Crystal & System & Functional & Remark & Result & experiment \\
\hline
crystalline HfN deposited on HfO$_2$ & - & r²SCAN with HSE06 band edges & a learned potential made the glass; doubtful & Schottky barrier height for holes 2.912 eV & - \\
Ni$_3$Be deposited on Al$_2$O$_3$ & - & r²SCAN & a learned potential made the glass & Φ$_m$,vac (separated metal slab) 4.448 eV; ideal work of separation with unrelaxed surfaces 1.880 J/m^2 & - \\
CoSi on Ge(111) & - & r²SCAN & - & energy per unit interface area 1.55 J/m^2 & - \\
Ni$_3$Sn$_4$(100)/BaCu$_4$S$_3$(010) interface & - & r²SCAN+rVV10 & this method failed a lab check: work of separation & ideal work of separation 1.53 J/m^2 & - \\
GaN–La$_{0.5}$Ti$_{0.5}$O$_{1.07}$N$_{0.46}$ interface & - & r²SCAN with hybrid band edges & a learned potential made the glass & hole barrier height -0.15 eV & - \\
S in place of Ge at the interface of TiGe2(010) on Ge(001) & 1.24×10¹⁴ per cm² & r²SCAN & the contact is strongly strained; an idealized interface; this method failed its lab check & relative energy E$_{rel}$ on an interior Ge lattice site (main interface site taken as zero) 3.19 eV; energy at the substitutional site in the seventh Ge atomic layer relative to the main interface site 3.03 eV; energy for Ge-site substitution in the third atomic layer of Ge with respect to the main interfacial site 2.04 eV; energy of the substitutional solute in the first atomic layer on the Ge side, relative to the primary interface site 0.71 eV; energy on the Ge site in the first atomic layer of TiGe$_2$ relative to the main interface site 0.00 eV; energy for Ge-site substitution in the second TiGe$_2$ atomic layer with respect to the main interfacial site 0.17 eV & - \\
O-terminated diamond(001)–Ni$_2$Si interface & - & r²SCAN with HSE06 band edges & this method failed its lab check & Schottky barrier height for electrons 2.87 eV; Schottky barrier height for holes 2.42 eV & - \\
PdCoO$_2$(0001)/BaMg$_2$Bi$_2$(0001) interface & - & r²SCAN+rVV10 & this method failed a lab check: work of separation & ideal work of separation 2.83 J/m^2 & - \\
largely disordered VY deposited on Al$_2$O$_3$, with 4.5 O/nm² at the interface & - & r²SCAN with HSE06 band edges & a learned potential made the glass; doubtful & Schottky barrier height for holes 5.224 eV & - \\
crystalline ZrN deposited on Al$_2$O$_3$, with 4.5 O/nm² at the interface & - & r²SCAN with HSE06 band edges & a learned potential made the glass; doubtful & Schottky barrier height for holes 3.807 eV & - \\
orthorhombic BaTiO$_3$(100)/ScAuSn(100) interface & - & r²SCAN+rVV10 & - & ideal work of separation 1.53 J/m^2; closest atomic contact across the interface 2.02 angstrom; interface dipole potential -0.13 eV & - \\
Nb$_4$N$_5$(100)/HfSiO$_4$(101) interface & - & r²SCAN+rVV10 & - & closest atomic contact across the interface 2.02 angstrom; interface dipole potential -0.12 eV & - \\
Cu(111)–CeO$_2$(111) (fluorite type) interface & - & r²SCAN+rVV10 & - & equilibrium interfacial distance d$_0$ 1.82 angstrom & - \\
MgAu(110)/KNbO$_3$(010) contact & - & r²SCAN+rVV10 with HSE06 band edges & this method failed a lab check: a barrier's change between two metals on one substrate & Schottky barrier height for electrons -0.25 eV; Schottky barrier height for holes 3.54 eV & - \\
Immm V3B4(110) on R-3m BaNiF6(11-20) & - & r²SCAN+rVV10 & - & closest atomic contact across the interface 1.45 angstrom; interface dipole potential -2.23 eV & - \\
Si(110)–Sb interface & - & r²SCAN with HSE06 band edges & - & Schottky barrier height for electrons 0.45 eV; Schottky barrier height for holes 0.67 eV & Sb on Si: Schottky barrier for electrons 0.3 eV (100 to 200 K, n-type, polycrystalline contact, (111) and (100) faces, C-V), Schottky barrier for holes 0.73 eV (p-type, polycrystalline contact) \\
GeSb$_2$Te$_4$(0001)/cubic C(111) interface & - & r²SCAN+rVV10 & - & closest atomic contact across the interface 2.48 angstrom & - \\
substitutional Se on the Ge/Si site at the Ti$_5$Si$_3$(0001)/Si$_{0.5}$Ge$_{0.5}$(111) interface & areal density 1.88 × 10¹⁴ cm⁻² & r²SCAN & another sort of site lies lower; the contact is strongly strained; a lone dopant may differ; an idealized interface; this method failed its lab check & energy for Si-site substitution in the second Ti$_5$Si$_3$ atomic layer with respect to the main interfacial site 0.00 eV; energy change on moving from the main interface site to an interstitial site in the interior of Ti$_5$Si$_3$ -1.64 eV; E(Si site, bulk Ti$_5$Si$_3$) − E(main interface site) 0.71 eV & - \\
ScAlN$_2$(100) [wurtzite (11-20)]/MoSe$_2$(0001) interface & - & r²SCAN+rVV10 with HSE06 band edges & - & valence band offset of ScAlN$_2$ with respect to MoSe$_2$ 0.66 eV; conduction band offset of ScAlN$_2$ with respect to MoSe$_2$ 3.47 eV & - \\
W(110)–ZrO$_2$($\bar{1}$11) (baddeleyite structure) interface & - & r²SCAN+rVV10 & - & equilibrium interfacial distance d$_0$ 1.54 angstrom & - \\
InAs(100)/ZnSnSb$_2$(100) interface, lattice match 3 & - & r²SCAN+rVV10 & - & minimum atom–atom separation across the interface 2.50 angstrom & - \\
TaN(10$\bar{1}$0) [P$\bar{6}$m2]/hexagonal MoTe$_2$(0001) contact & - & r²SCAN+rVV10 with HSE06 band edges & this method failed a lab check: a barrier's change between two metals on one substrate & Schottky barrier height for electrons 0.94 eV; Schottky barrier height for holes 0.26 eV & - \\
Pt(111)/GdAlO$_3$(110) interface & - & r²SCAN+rVV10 & - & closest atomic contact across the interface 2.03 angstrom; interface dipole potential 1.20 eV & - \\
Li(100)/HfW$_2$(100) interface & - & r²SCAN+rVV10 & - & ideal work of separation 2.54 J/m^2; closest atomic contact across the interface 2.76 angstrom; work function difference (Li minus HfW$_2$) -1.07 eV & - \\